Simulation summary

| compound | symmetry | case | theory | remark | segregation energy to the dislocation with EF at VBM + 0.69 eV, sign chosen so that positive means attraction [eV] | segregation energy to the dislocation with EF at VBM + 1.4 eV, sign chosen so that positive means attraction [eV] |
|---|---|---|---|---|---|---|
| AlAs | F-43m | Al vacancy at the Al core of the 30° Shockley partial, Burgers vector 1/6⟨112⟩, line along ⟨110⟩, glide plane (111), core structure: glide set, with its core atoms paired along the line, one defect per 16.1 Å of line | r2SCAN | this method missed its lab check in Si; the core shifts or is rebuilt, so it depends on the defects' spacing; includes the potential of a charged line, which depends on the cell | 3.14 | 1.56 |